First-principles data

ωB97X-D3(BJ) predicts that the gas-phase protolysis MoOCl4 + CH3CH(CH3)OH → MoO(CH3CH(CH3)O)Cl3 + HCl has a molar reaction entropy ΔrS at T = 298 K and p = 1 bar of -27.1 J/(mol K) and a zero-point energy correction to the reaction enthalpy of -9.6 kJ/mol.

ωB97X-D3(BJ) predicts that the reaction WO2Cl2(g) + SiH4(g) → WO2(SiH3)Cl(g) + HCl(g) has a molar reaction entropy ΔrS at T = 298 K and p = 1 bar of 18.3 J/(mol K) and a zero-point energy correction to the reaction enthalpy of -3.3 kJ/mol.

ωB97X-D3(BJ) predicts that the gas-phase reaction of RhCl(PF3)2 with Si2H6 giving the oxidative-addition product Rh(SiH3)2Cl(PF3)2 (remark: the bond is only partly broken in the product) has a molar reaction entropy ΔrS at T = 298 K and p = 1 bar of -177.1 J/(mol K) and a zero-point energy correction to the reaction enthalpy of 7.3 kJ/mol.

ωB97X-D3(BJ) gives the gas-phase conversion of IrH(CO)4 to Ir(HCOO)(CO)4 via protonolysis by HCOOH with release of H2 a molar reaction entropy ΔrS at T = 298 K and p = 1 bar of -46.4 J/(mol K) and a zero-point energy correction to the reaction enthalpy of -20.8 kJ/mol.

ωB97X-D3(BJ) gives the gas-phase abstraction WCl5 + SiCl3 → WCl4 + SiCl4 a molar reaction entropy ΔrS at T = 298 K and p = 1 bar of -14.9 J/(mol K) and a zero-point energy correction to the reaction enthalpy of 1.3 kJ/mol.

ωB97X-D3(BJ) gives the gas-phase oxidative addition Pt(CH2CHCH2)2 + NH3 → PtH(CH2CHCH2)2(NH2) a molar reaction entropy ΔrS at T = 298 K and p = 1 bar of -145.9 J/(mol K) and a zero-point energy correction to the reaction enthalpy of 5.7 kJ/mol.

ωB97X-D3(BJ) predicts that the gas-phase reaction MoCl5 + SiH(NH2)3 → MoHCl4 + SiCl(NH2)3 (second reactant: a molecular model of a hydride on nitride; surface modeled: silicon nitride) has a molar reaction entropy ΔrS at T = 298 K and p = 1 bar of 12.7 J/(mol K) and a zero-point energy correction to the reaction enthalpy of -0.2 kJ/mol.

ωB97X-D3(BJ) predicts that the gas-phase protolysis Ru(EtCp)2 + CH3OH → Ru(CH3O)(EtCp) + EtCpH (EtCpH: 1-ethylcyclopentadiene) has a molar reaction entropy ΔrS at T = 298 K and p = 1 bar of 48.2 J/(mol K) and a zero-point energy correction to the reaction enthalpy of -4.3 kJ/mol.

ωB97X-D3(BJ) predicts that the gas-phase reaction SiCl3(CH2CH2CH3) + Si(OH)2(OSiH3)2 → Si(OH)(OSiH3)2(OSiCl2(CH2CH2CH3)) + HCl (second reactant: a molecular model of a geminal silanol; surface modeled: silica) has a molar reaction entropy ΔrS at T = 298 K and p = 1 bar of -61.5 J/(mol K) and a zero-point energy correction to the reaction enthalpy of -7.5 kJ/mol.

ωB97X-D3(BJ) gives the homogeneous gas reaction in which RuF5 and AlCl3 swap ligands to yield RuClF4 and AlCl2F a molar reaction entropy ΔrS at T = 298 K and p = 1 bar of 6.1 J/(mol K) and a zero-point energy correction to the reaction enthalpy of 0.1 kJ/mol.

ωB97X-D3(BJ) predicts that the gas-phase abstraction SiH(N(CH3)2)3 + H → Si(N(CH3)2)3 + H2 has a molar reaction entropy ΔrS at T = 298 K and p = 1 bar of 45.5 J/(mol K) and a zero-point energy correction to the reaction enthalpy of 0.9 kJ/mol.

ωB97X-D3(BJ) gives the gas-phase ligand exchange HfF4 + Al(CH3)2Cl → HfClF3 + Al(CH3)2F a molar reaction entropy ΔrS at T = 298 K and p = 1 bar of 13.9 J/(mol K) and a zero-point energy correction to the reaction enthalpy of 0.1 kJ/mol.

ωB97X-D3(BJ) predicts that the gas-phase silylation Cu(iPr-amd) + Si2H6 → Cu(SiH3) + SiH3N(C(CH3)(NCH(CH3)2))(CH(CH3)2) (iPr-amd: N,N'-diisopropylacetamidinate) has a molar reaction entropy ΔrS at T = 298 K and p = 1 bar of -6.8 J/(mol K) and a zero-point energy correction to the reaction enthalpy of 6.9 kJ/mol.

ωB97X-D3(BJ) gives the gas-phase abstraction pathway from ZnCl2 + SiCl3 to ZnCl + SiCl4 a molar reaction entropy ΔrS at T = 298 K and p = 1 bar of -18.4 J/(mol K) and a zero-point energy correction to the reaction enthalpy of 1.9 kJ/mol.

ωB97X-D3(BJ) predicts that the gas-phase ligand exchange RhCl(PF3)2 + AlH(CH3)2 → RhH(PF3)2 + Al(CH3)2Cl has a molar reaction entropy ΔrS at T = 298 K and p = 1 bar of 5.1 J/(mol K) and a zero-point energy correction to the reaction enthalpy of 1.8 kJ/mol.

ωB97X-D3(BJ) gives the reaction ZrCl4(g) + SiH2Cl2(g) → Zr(SiHCl2)Cl3(g) + HCl(g) a molar reaction entropy ΔrS at T = 298 K and p = 1 bar of 1.5 J/(mol K) and a zero-point energy correction to the reaction enthalpy of -6.9 kJ/mol.

ωB97X-D3(BJ) gives the gas-phase silylation Ni(tmeda)Cl2 + Si2H6 → Ni(tmeda)(SiH3)Cl + SiH3Cl (tmeda: tetramethylethylenediamine) a molar reaction entropy ΔrS at T = 298 K and p = 1 bar of -19.9 J/(mol K) and a zero-point energy correction to the reaction enthalpy of 4.7 kJ/mol.

ωB97X-D3(BJ) predicts that the gas-phase ligand exchange Pt(MeCp)(CH3)3 + BH3 → PtH(MeCp)(CH3)2 + BH2CH3 has a molar reaction entropy ΔrS at T = 298 K and p = 1 bar of 23.0 J/(mol K) and a zero-point energy correction to the reaction enthalpy of 3.6 kJ/mol.

ωB97X-D3(BJ) predicts that the gas-phase ligand exchange Ru(dmpd)2 + Al(CH3)3 → Ru(dmpd)(CH3) + Al(dmpd)(CH3)2 (dmpd: 2,4-dimethylpentadienyl) has a molar reaction entropy ΔrS at T = 298 K and p = 1 bar of 51.6 J/(mol K) and a zero-point energy correction to the reaction enthalpy of -8.7 kJ/mol.

ωB97X-D3(BJ) predicts that the gas-phase conversion of ScBr3 to ScBr2I via protonolysis by HI with release of HBr has a molar reaction entropy ΔrS at T = 298 K and p = 1 bar of 7.9 J/(mol K) and a zero-point energy correction to the reaction enthalpy of 1.4 kJ/mol.

ωB97X-D3(BJ) predicts that the gas-phase reaction HfCl4 + Si(NH2)3 → HfCl3 + SiCl(NH2)3 (second reactant: a molecular model of a K centre, which is a threefold Si with an unpaired electron; surface modeled: silicon nitride) (remark: the pair has a much lower bound form, so the molecule may stay on the site instead) has a molar reaction entropy ΔrS at T = 298 K and p = 1 bar of 1.2 J/(mol K) and a zero-point energy correction to the reaction enthalpy of 4.9 kJ/mol.

ωB97X-D3(BJ) predicts that the gas-phase silylation Ru(EtCp)2 + SiH4 → Ru(EtCp)(SiH3) + EtCpH (EtCpH: 1-ethylcyclopentadiene) has a molar reaction entropy ΔrS at T = 298 K and p = 1 bar of 68.2 J/(mol K) and a zero-point energy correction to the reaction enthalpy of -1.1 kJ/mol.

ωB97X-D3(BJ) gives the gas-phase reaction Si(CH3)3(NHSi(CH3)3) + cyclo[OSiH2OSiH2] → Si(CH3)3(NHSiH2OSiH2OSi(CH3)3) (second reactant: a molecular model of a siloxane ring of two Si; surface modeled: silica) a molar reaction entropy ΔrS at T = 298 K and p = 1 bar of -153.9 J/(mol K) and a zero-point energy correction to the reaction enthalpy of 6.2 kJ/mol.

ωB97X-D3(BJ) gives the gas-phase ligand exchange Al(CH3CH(CH3)O)(CH3)2 + AlH3 → AlH(CH3)2 + AlH2(CH3CH(CH3)O) a molar reaction entropy ΔrS at T = 298 K and p = 1 bar of 15.8 J/(mol K) and a zero-point energy correction to the reaction enthalpy of 2.3 kJ/mol.